Calculated properties

| Crystal | Symmetry | Case | Functional | Remark | Result |
|---|---|---|---|---|---|
| Si(001)-2×1 with H background coverage around the reaction site and one Ge atom just beneath that site | - | reaction Cl* + H* → HCl(g) (recombinative desorption) at neighbouring atoms of two dimers in one row (Si-Cl and Si-H), slab model with a 2.36 nm² lateral cell | HSE06-D3(BJ)//r2SCAN+rVV10 | r2SCAN+rVV10 missed its lab check on barriers; the products lie above the transition state | forward reaction barrier, E<sub>a</sub>,fwd 2.97 eV; energetic span δE, max(E<sub>j</sub> − E<sub>i</sub>) with state j after state i, desorption included 3.17 eV |
| amorphous Ta2O5 with 4.7 OH per nm² | - | reaction OH* + aniline → NHPh* + H2O, 1.27 nm² cell | HSE06-D3(BJ)//r2SCAN+rVV10 | r2SCAN+rVV10 missed its lab check on barriers; one patch of a glass that a learned potential made; the slab has a lower form | activation barrier from the adsorbed state 1.45 eV; ΔE<sub>TS</sub> (vs. separated reactants) -0.17 eV |
| Al(N(CH3)2)2Cl adsorbed on Al-terminated θ-CuAl2(001) | - | - | optB88-vdW//rev-vdW-DF2 | the same calculation in rev-vdW-DF2 missed its lab check on binding energies | adsorption free energy in the harmonic approximation at 200 °C and 10 Pa -1.29 eV; adsorption free energy in the harmonic approximation at 300 °C and 10 Pa -0.97 eV; adsorption free energy in the harmonic approximation at 400 °C and 10 Pa -0.65 eV |
| Sc in place of Al at the 180° domain wall on (21-30) in wurtzite AlN | - | an IDB* with a kink every 2½ cells, whose step moves those kinks, at +4% biaxial strain across the polar axis, charge 0, one defect per 83 Å² of wall | HSE06 on r2SCAN+rVV10 geometries | not checked against measurements | E<sub>b</sub> to the domain wall (positive if attractive) 0.155 eV; defect energy offset between the two domains, magnitude 0.000 eV |
| zircon-type HfSiO<sub>4</sub> | - | substitutional F on the O site complexed with an O vacancy defect, global-minimum configuration found for each charge state | DD-r2SCAN | not checked against measurements | trace of the relaxation volume tensor for q = +1, E<sub>F</sub> at the VBM -2.8 Å³; ΔV<sub>rel</sub> (q = +1, E<sub>F</sub> = E<sub>C</sub>) 1.1 Å³; linear strain dependence of the formation energy under in-plane biaxial tension on (001), defect charge +1, Fermi level pinned at the valence band edge 48 meV/%; dE_f/dε for uniaxial stress ∥ [100] (ε > 0 in tension, q = +1, E<sub>F</sub> = E<sub>VBM</sub>, min. over orientations) -14 meV/%; upper limit over orientations of the formation energy vs. tensile strain slope, uniaxial stress along [100], charge +1, Fermi energy at the valence band edge 59 meV/% |
| the gas-phase reaction WBr4 + H2 → WHBr3 + HBr | - | - | transition-state theory on CCSD(T)//ωB97M-V | not checked against measurements; oxidative addition wasn't searched | decadic logarithm of the rate per molecule (s⁻¹) at T = 200 °C with 100 Pa of the co-reactant -8.2; decadic logarithm of the rate per molecule (s⁻¹) at T = 300 °C with 100 Pa of the co-reactant -5.9; decadic logarithm of the rate per molecule (s⁻¹) at T = 400 °C with 100 Pa of the co-reactant -4.2 |
| the aqueous cleavage of the B-O bond of [B(OH)F2-OSiH3]⁻ (a cluster model of borosilicate glass) by HF | - | 3 further explicit waters, etchant at 1 mol/L, dissociative path | ωB97M-V/SMD//B3LYP-D4 | this method missed its lab check; the change with temperature is unreliable; rough, as its top isn't a saddle | Gibbs energy of activation at 80 °C taken as the largest increase from the reactants or any preceding minimum 81.9 kJ/mol; log10 of the Eyring rate constant per bond (s⁻¹) at 80 °C and 1 M etchant 0.8 |
| gas-phase dissociative ionization e⁻ + AlMe2Et → AlMe2⁺ + C2H5 + 2 e⁻ | - | - | r2SCAN-D4//ωB97X-D3(BJ) | not checked against measurements | thermodynamic energy threshold E<sub>thr</sub> at 0 K 9.23 eV |
| gas-phase dissociative ionization e⁻ + ZnMeI → ZnI⁺ + CH3 + 2 e⁻ | - | - | r2SCAN-D4//ωB97X-D3(BJ) | not checked against measurements | thermodynamic energy threshold E<sub>thr</sub> at 0 K 11.36 eV |
| AlPt | P2<sub>1</sub>3, No. 198 | freestanding 1.46-nm-thick (100)-oriented thin film, 12 atomic layers, both surfaces Al/Pt-terminated and cut 0.92 Å above the next Al/Pt plane, T = 300 K, transport along the lower-conductivity in-plane <100> direction | RPBE on rescaled r2SCAN geometries | not checked against measurements | ballistic conductance per unit width G/W 4.94 G₀/nm; G<sub>ballistic</sub>/A 0.258 ×10¹⁵ S/m²; specific ballistic conductance (G/A) divided by its bulk value 1.11; σ/σ<sub>bulk</sub> (same constant τ) 1.15 |
| conversion of star-type C4* to CCC* by loss of C* on the (111) face of Rh | - | star-C4: three bare carbon atoms around a fourth | rev-vdW-DF2 | not checked against measurements | reaction energy E<sub>rxn</sub>, non-interacting separate adsorbates -0.65 eV |
| amorphous In-Ga oxide (In:Ga = 1:2) | - | In atom (neighbours O at 2.07, 2.09, 2.10 and 2.14 Å; H at 1.93 Å; nearest metal Ga at 3.22 Å; 1.93 Å from the defect) at an O vacancy holding one H (charge 0; as H on metal; the missing O was bonded to 2 In and 1 Ga; nearest metals In at 1.8 Å, Ga at 1.9 Å, In at 2.4 Å, Ga at 3.2 Å and Ga at 3.3 Å) | DFT (r2SCAN) | not checked against measurements; a learned potential made the glass; it may ionize in a larger cell; this method's Ga and In couplings were 30 to 70% too small in two measured radicals; the isotropic part lacks core polarization; this form is never the stable one in HSE06 | isotropic hyperfine constant A<sub>iso</sub> of ¹¹⁵In 1061 MHz; smallest-magnitude principal value of the ¹¹⁵In hyperfine tensor 1024 MHz; ¹¹⁵In hyperfine interaction along the principal axis of second-strongest coupling 1029 MHz; principal value of A(¹¹⁵In) with the largest magnitude 1130 MHz |